Computed values

When the (201) surface of Ba5Bi2O2 (space group P4/mmm) is calculated with r2SCAN+rVV10 (remark: may be polar), the surface energy is 0.7 J/m2.
We ran r2SCAN meta-GGA on the (10-2) facet of Nb2O11Sr6 (space group P1) and found that its surface energy is 1.0 J/m2.
When the (10-11) facet of AlMn3Nb2 (space group P6_3/mmc) is calculated with r2SCAN meta-GGA, the surface energy is 2.4 J/m2.
When the (131) facet of AlGeTi (space group Cmcm) is calculated with r2SCAN meta-GGA, the surface energy is 1.4 J/m2.
We ran r2SCAN meta-GGA on the (100) facet of Be2IrTi (space group Fm-3m) and found that its surface energy is 2.4 J/m2.
We ran r2SCAN meta-GGA on the (310) facet of Bi2O5Ti (space group Cmc2_1) and found that its surface energy is 0.6 J/m2.
When the (001) surface of BaMgTe2 (space group Pnma) is calculated with r2SCAN+rVV10, the surface energy is 0.5 J/m2.
When the (130) surface of Ba3ZnO4 (space group Cmc21) is calculated with r2SCAN meta-GGA, the surface energy is 0.5 J/m2.